Calculated properties

| Crystal | System | Method | Remark | C_Q(⁷¹Ga) [MHz] | Quadrupolar asymmetry parameter η_Q |
|---|---|---|---|---|---|
| low-density non-crystalline InGaZnO4 (mass density 4.75 g/cm³) | Ga atom (bonded to 4 O at 1.82 to 1.84 Å), quenched sample no. 3, free of defects | r2SCAN meta-GGA | such values missed their lab check; a learned potential made the glass | -9.5 | 0.70 |